First-principles data

* hexagonal La2O3 [P-3m1, #164], bismuth substituting for lanthanum (BiLa), q = -2: r²SCAN (remark: such values missed their lab check, which had only other elements; metastable, as the same atoms form a lower defect) initial-state EB(defective) − EB(pristine) for La 3d, averaged over 2 atoms 3.3 Å from the defect center -0.27 eV, initial-state EB(defective) − EB(pristine) for La 3d, averaged over 2 atoms 3.4 Å from the defect center -0.04 eV, initial-state EB(defective) − EB(pristine) for La 3d, averaged over 2 atoms 3.8 Å from the defect center 0.04 eV, initial-state EB(defective) − EB(pristine) for La 3d, averaged over 2 atoms 4.1 Å from the defect center -0.41 eV, La 3d EB(defective) − EB(pristine) in the initial-state picture for an atom 4.2 Å from the defect centre -0.35 eV, initial-state EB(defective) − EB(pristine) for La 3d, averaged over 2 atoms 4.6 Å from the defect center -0.32 eV